First-principles data

Task: estimate the r2SCAN+D3(BJ) result for Re4S5Se3 (P3m1) (on the lattice of W4S5Se3) (remark: doubtful: the cell isn't fully relaxed).
Answer: density of states within about 0.4 eV of the Fermi energy 0.680 states/eV per atom, spin polarization near E_F 40.06 % and maximum spin magnetic moment on a single atom 0.648 Bohr magnetons

Task: estimate the DFT (PBEsol) result for NiCo2Sn2 (P3m1, No. 156).
Answer: ΔE_f -0.1 eV atom⁻¹

Task: estimate the DFT (r2SCAN) result for SrAg2Ge2 (I4/mmm, No. 139) (lattice parameters set to SrNi2Ge2 values).
Answer: mean nearest-neighbour distance 2.560 Å and mean Ag-site bond distance (CN = 4) 2.527 Å

Task: estimate the DFT (r2SCAN) result for PtGa (P63/mmc, No. 194) (lattice parameters set to PtSn values).
Answer: mean nearest-neighbour distance 2.746 Å and mean Ga-site bond distance (CN = 6) 2.753 Å

Task: estimate the r2SCAN+rVV10 result for Y4FeRuNi2 (I4/mmm, No. 139) (under biaxial strain of -0.75% in the (110) plane).
Answer: density of states within about 0.2 eV of the Fermi energy 0.386 states/eV per atom, E_strained − E_unstrained 1.375 meV/atom and ⟨σ_∥⟩ (tension positive) -1.580 GPa

Q: What does HISS give for B2 MnZn (Pm-3m, No. 221) (lattice parameters set to MnAl values) (remark: without LO-TO splitting)?
A: The ω_max(Γ) is 215 cm⁻¹.

Q: What does DFT (PBEsol) give for hexagonal zinc telluride (P63mc, No. 186) (under biaxial strain of +1.5% in the (10-10) plane)?
A: The E_strained − E_unstrained is 3.628 meV/atom and the ⟨σ_∥⟩ (tension positive) is 1.367 GPa.

Q: What does LDA+SOC give for BaYAu2 (P4/mmm, No. 123)?
A: The ⟨v_F⟩ is 4.405 10⁵ m/s.